## O4 Sn1 Zr1(010) slab in C2/c, 10.6-Å-thick slab
SevenNet-0+D3(BJ) (machine-learned potential) results
surface energy: 1.0 J/m²

## SrMgSn in Pnma, (100) surface, 16.2 Å film
r2SCAN results
surface energy: 1.0 J/m²

## C3 Ti3 V1(001) slab in Cmcm, 6.5-Å-thick slab
LDA results
remark: doubtful: it includes the strain energy of another functional's geometry
surface energy: 2.2 J/m²

## Cu2GeS3 in Imm2, (100) surface, 5.6 Å film
r2SCAN results
surface energy: 0.5 J/m²

## La1 Rh2 Si2(100) slab in I4/mmm, 8.2-Å-thick slab
WC results
remark: doubtful: it includes the strain energy of another functional's geometry
surface energy: 1.8 J/m²

## ordered HgSe0.5Te0.5(100) slab in Pmn21, 4.5-Å-thick slab
HSE12 results
remark: doubtful: it includes the strain energy of another functional's geometry
surface energy: 0.1 J/m²

## HgP2 in Pna21, (100) surface, 19.6 Å film
HSE06 results
surface energy: 0.3 J/m²

## Hf1 Nb1 Si6 Ti1(110) slab in Imm2, 4.6-Å-thick slab
PBEsol results
surface energy: 1.7 J/m²

## Al5 Fe2 Ti1(100) slab in I4/mmm, 9.8-Å-thick slab
HSE06 results
remark: doubtful: it includes the strain energy of another functional's geometry
surface energy: 1.7 J/m²

## Ti4C2PSe in P-6m2, (11-20) surface, 4.8 Å film
PBEsol results
surface energy: 2.4 J/m²

## MgZrPd2 in P4/mmm, (110) surface, 4.5 Å film
r2SCAN results
surface energy: 1.2 J/m²

## Ge2 Ni3 Si1 Ti3(10-10) slab in P-62m, 21.3-Å-thick slab
HSE06 results
remark: doubtful: it includes the strain energy of another functional's geometry
surface energy: 2.4 J/m²

## Mg1 Sc1 Zr1(110) slab in I4mm, 11.3-Å-thick slab
HSE06 results
remark: doubtful: it includes the strain energy of another functional's geometry
surface energy: 1.4 J/m²

## Ag1 Ba1 Pd1 Zn1(11-20) slab in R3m, 11.2-Å-thick slab
r2SCAN results
surface energy: 0.7 J/m²

## Ba3 O1(110) slab in Cmme, 12.0-Å-thick slab
PBEsol results
surface energy: 0.4 J/m²

## Sr2ScO3F in P4/nmm, (100) surface, 10.1 Å film
SOGGA results
remark: doubtful: it includes the strain energy of another functional's geometry
surface energy: 0.8 J/m²